With PET-OMat-S (machine-learned potential), we obtain for As2 Ga3 P1 (space group P3m1, no. 156) a Hill-averaged shear modulus G<sub>H</sub> of 40.75 GPa, an aggregate Young's modulus Y (VRH) of 100.8 GPa, an elastic tensor component C<sub>11</sub> of 124.7 GPa, an elastic tensor component C<sub>12</sub> of 36.68 GPa, an elastic tensor component C<sub>13</sub> of 29.08 GPa and an elastic tensor component C<sub>33</sub> of 134.9 GPa.
With MACE-MPA-0 (machine-learned potential), we obtain for Ag1 Cu2 La2 (space group P4/mbm, no. 127) a Hill-averaged shear modulus G<sub>H</sub> of 18.92 GPa, an aggregate Young's modulus Y (VRH) of 50.86 GPa, an elastic tensor component C<sub>11</sub> of 70.03 GPa, an elastic tensor component C<sub>12</sub> of 42.55 GPa, an elastic tensor component C<sub>13</sub> of 46.96 GPa and an elastic tensor component C<sub>33</sub> of 76.15 GPa.
Calculations on Cd1 Cs2 O3 Zn1 (space group Pc, no. 7) with SevenNet-l3i5+D3(BJ) (machine-learned potential) yield a Hill-averaged shear modulus G<sub>H</sub> of 23.09 GPa and an aggregate Young's modulus Y (VRH) of 61.38 GPa.
With PET-OMat-S (machine-learned potential), we obtain for Ge1 Ni2 Ru2 Si3 (space group Pm, no. 6) a Hill-averaged shear modulus G<sub>H</sub> of 81.33 GPa, an aggregate Young's modulus Y (VRH) of 211.2 GPa, a VRH Poisson's ratio of 0.298, an aggregate compressional wave velocity V<sub>P</sub> of 6.176 km/s, an aggregate shear-wave velocity V<sub>S</sub> of 3.312 km/s and a Debye temperature derived from elastic moduli of 464.3 K.